Mo(110)-(2×1) with 0.5 ML of O in threefold hollow sites, C atom (bonded to 3 H and O; C-O 1.45 Å; one of 2 alike) of intact adsorbed Hf(OMe)4, surface concentration Γ = 0.89 nm⁻² by PBEsol ΔSCF on r²SCAN+rVV10 geometries (remark: its lab check passed, but had no case like this) -> binding energy of the C 1s photoemission line (zero at the Fermi level, calibrated using one measured line) 285.73 eV